r2SCAN run on CuZn2AlS4 (space group I-42m) finished: energy change ΔE on losing sulfur as a solid = 1.29 eV per S atom, mass fraction released as S in the first step = 4.6 %
r2SCAN run on NaLiS (space group P4/nmm) finished: energy change ΔE on losing sulfur as a solid = 3.88 eV per S atom, mass fraction released as S in the first step = 25.9 %
r2SCAN run on K2TiS3 (space group C2/c) finished: energy change ΔE on losing sulfur as a solid = 1.61 eV per S atom, mass fraction released as S in the first step = 4.3 %